Computed values

Sc2GeS (R-3m) | PBEsol | elastic Debye temperature 390.1 K
FrAgO2 (Cmcm) | PBEsol+U | elastic Debye temperature 149.7 K
CsKPdH2 (I4mm) | PBEsol | elastic Debye temperature 142.0 K
PbTa2O6 (C2/m) | HSEsol | elastic Debye temperature 335.9 K
Nb6WAl (Cmmm) | HSE06 | elastic Debye temperature 341.0 K
Ba2Al (I4/mmm) | HSE06 | elastic Debye temperature 154.3 K
AgCuAl2Se4 (I-42m) | BEEF-vdW | elastic Debye temperature 244.1 K
GaAlAsN (Pmc21) | PET-OMAD-S (machine-learned potential) | elastic Debye temperature 457.0 K
MgZr2Ge (P4/mmm) | HSE06 | elastic Debye temperature 352.7 K
ordered MgSe0.5Te0.5 (R-3m) | PET-OMAD-S (machine-learned potential) | elastic Debye temperature 319.5 K
HfNbTa2Ge2 (Cmcm) | MACE-MPA-0 (machine-learned potential) | elastic Debye temperature 258.3 K
KIn2 (Imma) | HSE06 | elastic Debye temperature 162.2 K